| formula | symmetry | system | theory | Seebeck coefficient at 900 K (doping 1e+18 per cm³) [μV/K] | Seebeck coefficient at 900 K (doping 1e+19 per cm³) [μV/K] | Seebeck coefficient at 900 K (doping 1e+20 per cm³) [μV/K] | Seebeck coefficient at 900 K (doping 1e+21 per cm³) [μV/K] |
|---|---|---|---|---|---|---|---|
| MgZrO3 | R3c | holes | HSE06+SOC | 920 | 721 | 523 | 324 |
| Sb3O4F | P2_1/c | holes | r²SCAN+SOC | 718 | 520 | 324 | 149 |